Simulation summary

PBEsol predicts that aluminum at the boron position in V5BGe3 (P63/mcm) (1 of 4 replaced) has a density of states within about 0.4 eV of the Fermi level of 0.746 states/eV per atom.
SOGGA predicts that ordered Ta1.5Nb1.5Pt (R32) has a density of states within about 0.4 eV of the Fermi level of 1.001 states/eV per atom.
HSE06 gives SrPdGe3 (I4mm) a density of states within about 0.4 eV of the Fermi level of 0.284 states/eV per atom.
WC gives niobium at the molybdenum position (6-fold site) in ordered W0.5Mo4.5Ge3 (C2) (1 of 18 replaced) a density of states within about 0.4 eV of the Fermi level of 0.673 states/eV per atom.
HSE06 gives a neutral Ag-on-Pd antisite (12-fold site) in Pd5Ag2Te (I4mm) (32-atom cell) a density of states within about 0.4 eV of the Fermi level of 0.292 states/eV per atom.
HISS gives the neutral silver vacancy in AgCu9 (Cmmm) (50 atoms per supercell) a density of states within about 0.4 eV of the Fermi level of 0.189 states/eV per atom.
LDA predicts that chlorine at the tellurium position in Sc6IrTe2 (P31m) (1 of 12 replaced) has a density of states within about 0.4 eV of the Fermi level of 1.021 states/eV per atom.
PBEsol predicts that aluminum at the iron position (site 1 of 4) in Fe2Co3 (P3m1) (Al doping level: 25%) (remark: doubtful) has a density of states within about 0.4 eV of the Fermi level of 1.263 states/eV per atom, a spin polarisation near the Fermi level of -7.75 %, a net spin moment of the cell of 5.865 μB and a largest spin moment on one atom of 1.613 μB.